Computed values

At the DFT (PBE) level, α-cristobalite SiO$_2$ (remark: doubtful: it includes the strain energy of another functional's geometry) shows a formation energy of -2.69 eV per atom. In the lab, SiO2 (P43212) shows a formation enthalpy of -909 kJ/mol (α-cristobalite, 298 K).